Calculated properties

In4AlGaN6 (Pm) by GGA-PBEsol => isotropic aggregate VP 6.119 km s⁻¹, transverse acoustic velocity vT in polycrystalline form 3.216 km s⁻¹, Debye characteristic temperature from elastic data 446.0 K
ZnO (No. 216) by PET-OMAD-S (machine-learned potential) => isotropic aggregate VP 5.824 km s⁻¹, transverse acoustic velocity vT in polycrystalline form 2.593 km s⁻¹, Debye characteristic temperature from elastic data 382.7 K; vs observed: ZnO (P63mc): longitudinal speed of sound 6.35 km/s; ZnO (ZnO structure, P63mc): transverse speed of sound 2.8 km/s (polycrystal); ZnO (wurtzite, P63mc): Debye temperature 416 K (extrapolated to 0 K)
AlGa₃P₂AsSb (No. 25) by GGA-PBEsol => isotropic aggregate VP 5.321 km s⁻¹, transverse acoustic velocity vT in polycrystalline form 3.059 km s⁻¹, Debye characteristic temperature from elastic data 357.1 K
Ga₄AsBi₃ (No. 215) by SevenNet-0 (machine-learned potential) => isotropic aggregate VP 2.892 km s⁻¹, transverse acoustic velocity vT in polycrystalline form 1.391 km s⁻¹, Debye characteristic temperature from elastic data 148.6 K